Calculated properties

At the r²SCAN+rVV10//rev-vdW-DF2 level, cyclo[CH(SiH)CHCHCHCH]* → cyclo[CH(Si)CHCHCHCH]* + H* on the Si/Ti-terminated C54-TiSi2(131) surface (axes a < b < c) (remark: the same calculation in rev-vdW-DF2 missed its lab check) shows an activation energy from the adsorbed reactant of 0.36 eV.
At the RPBE on r²SCAN geometries level, copper diffusion via vacancies in orthorhombic TiSi (titanium silicide) (Pnma) (replacing titanium, paired with a titanium vacancy, with b < c < a) (remark: not checked against measurements; activation energies built on it missed their lab check) shows a diffusion barrier along [010] of 2.93 eV, an Em (3D), upper bound of 3.38 eV and an E_saddle,max (solute hops) − E_min (solute–vacancy pair) of 1.06 eV.
According to RPBE on rescaled PBEsol geometries, adsorbed Cl* on the (100) facet of cubic TiN (titanium nitride) (Fm-3m) (Cl adsorbed in the middle of the terrace on unreconstructed vicinal (501), binding to 1 terrace Ti, 10.5 Å wide terraces, one Cl every 8.4 Å along the [010] step direction) (remark: not checked against measurements) has a ΔE vs. lowest-energy terrace site of 0.05 eV.
At the B3LYP-D4/C-PCM level, the second transition state for Zn–S bond cleavage in Zn(OH)(H2O)2-SH (ZnS cluster model) by HCl in aqueous solution (3 further explicit waters, etchant at 1 mol/L, its parts already together, a path on which the metal first binds the new group; at this point: Zn-S breaks) shows a Zn-S bond distance (bond to the leaving group) of 3.051 Å and an imaginary frequency (absolute value) of 105 cm^-1.
According to DFT-r2SCAN, Sn on Hf's site next to Sr on Hf's site in monoclinic HfO2 (P21/c) (charge -2, atom: O with 1 Sn at 1.95 Å, 1 Hf at 2.03 Å and 1 Sr at 2.30 Å, 2.0 Å from the defect) has an O Bader charge q (ground state) of -1.30 e and a change in O Bader charge relative to the perfect crystal of -0.01 e.
According to PBE0-D3(BJ)/SMD//B3LYP-D4 with no outer waters and a literature proton hydration energy, the aqueous redox couple [Cu(C5H8NO2)(H2O)4]⁺/[Cu(C5H8NO2)(H2O)], written as [Cu(C5H8NO2)(H2O)4]⁺ + e⁻ ⇌ [Cu(C5H8NO2)(H2O)] + 3 H2O (ligand, in any protonation state: L-prolinate) (remark: the same calculation in ωB97M-V/SMD missed its lab check; the method's mean absolute error on like measurements is 0.38 V) has an E° vs SHE of 0.08 V.
At the TASK on r²SCAN geometries level, Ge-doped cubic BN (F-43m) with 6.25% of the N sites substituted (5.3×10²¹ cm⁻³) (periodic dopant array, charge state q = 0, cell fixed to the undoped r2SCAN lattice, local symmetry -43m, no SOC) (remark: not checked against measurements; another form is close in energy, and other methods may prefer it; its carriers are neither clearly free nor bound) shows a shift due to doping of the lowest-lying minority-spin state of the split conduction band minimum (CBM) of -0.148 eV, a spectral weight of the lowest minority-spin CBM-derived level of 29 %, a doping-induced shift of the second-lowest level of the split conduction band edge (minority spin) of 0.240 eV and a spectral weight of the second-lowest minority-spin level derived from the conduction-band edge of 64 %.
According to PBEsol on HSE06 geometries, Zn on Al's site next to a vacancy of Al in wurtzite AlN (P63mc) (charge 0, spin 1, about Cs symmetry, nucleus: Zn with 4 N at 1.98 to 2.04 Å, part of the defect, 3.16 Å from the atom with the most spin) (remark: the ground state is unsure; may be spin-contaminated; the isotropic part lacks core polarization) has a ⁶⁷Zn Fermi contact parameter a of 6.96 MHz and a ⁶⁷Zn dipolar hyperfine coupling T (A∥ = a_iso + 2T) of 1.83 MHz.
At the r²SCAN+rVV10 level, polar Pca2₁ Hf0.5Zr0.5O2 containing Sc on 12.5% of cation sites together with compensating O-site vacancies on 3.12% of O sites (Hf14Zr14Sc4O62 SQS supercell, one configuration, matched to the polar phase's (111) plane at -2% biaxial strain, own lowest-energy orientation) (remark: the best-oriented polar phase is strongly distorted) shows an ECN(O) of 3.5 and a mean bond length at O sites of 2.127 Å.
At the ωB97M-V/SMD//B3LYP-D4 level, the fourth intermediate in the aqueous cleavage of the Si-N bond of Si(NH2)3-NH2 (a cluster model of silicon nitride) by water (helped by H3PO4) (3 further explicit waters, etchant at 1 mol/L, associative path; at this point: adduct) shows a Wiberg bond order between the central Si and the leaving N of 0.44, a q_IAO(central Si) of 1.76 e, a net atomic charge of the leaving N from IAO population analysis of -0.76 e and a Wiberg bond order of the new Si–O bond of 0.77.
According to HSE06 ΔSCF on r²SCAN geometries, an O atom (neighbours Ga at 1.90 Å (which has 5 O), Ga at 1.95 Å (6 O), Zn at 1.97 Å (4 O); 2.69 Å from the defect) at interstitial H (charge -1; as H on metal; nearest metals Ga at 1.5 Å, Zn at 2.0 Å, Ga at 3.0 Å, Ga at 3.3 Å and Ga at 3.3 Å) in Ga-Zn-O in the amorphous phase (Ga:Zn at. ratio 5:1) (remark: not checked against measurements; a learned potential made the glass; usually not the lowest form at this charge; includes a lasting rearrangement of the glass; without the cell's charged background, about 0.2 eV higher per unit of positive charge) has an oxygen 1s core-level binding energy minus its mean value in the film without defects of -1.35 eV.
At the r²SCAN+rVV10 level, the reaction O-H* + SnBr4 → O-SnBr3* + HBr (first ligand exchange) on rutile SnO2(110), hydroxylated with 4.7 terminal OH/nm² and 4.7 bridging OH/nm² (in-plane supercell area 1.29 nm²) (remark: this method missed its lab check on barriers; a lower path may exist; sensitive to the slab's thickness) shows an activation barrier from the adsorbed state of 1.21 eV, a transition-state energy relative to the separated reactants of 0.55 eV, a reverse reaction barrier relative to the adsorbed product state of 0.73 eV and a ΔE‡_overall, largest rise from any state to a subsequent one, desorption step included of 1.21 eV.